Compound  Symmetry  Functional  Remark  Result
monolayer PtSe2 on TaN(100)  -  r2SCAN+rVV10 with HSE06 band edges  the sheet didn't stay whole; this method failed a lab check: a barrier's change between two contacts, against spectra  electron barrier height 0.835 eV; hole barrier height 0.906 eV
2D heterostructure WTeS/MoxW1−xSe2 (x = 0.25)  -  r2SCAN+rVV10 with HSE06 band edges  -  conduction band lineup (top layer measured from the bottom layer) -0.764 eV
Sc3MgN  Pm-3m  r2SCAN meta-GGA  -  bulk elastic modulus 96 GPa
Ca4As2O(001) (I4/mmm) deposited on Ca4P2O(001) (I4/mmm)  -  r2SCAN+rVV10 with HSE06 band edges  -  valence band lineup (film measured from the substrate) 0.358 eV; conduction band lineup (film measured from the substrate) 0.182 eV
NbIr3(111) (Pm-3m) on a LuMg(111) (Pm-3m) substrate  -  r2SCAN+rVV10  -  ideal work of separation 4.04 J/m2; minimum atom–atom distance between film and substrate 2.71 Å; Φ(film) − Φ(substrate) 2.50 eV
MgSc2S4(100) (Fd-3m) on a SiO2(001) (P41212) substrate  -  r2SCAN+rVV10  -  minimum atom–atom distance between film and substrate 1.89 Å
BiScHf2O8  P2  DFT (PBEsol)  -  computed direct band gap 1.79 eV
V3Si on ZnS(110)  -  r2SCAN meta-GGA  -  areal energy density of the interface 0.623 J/m2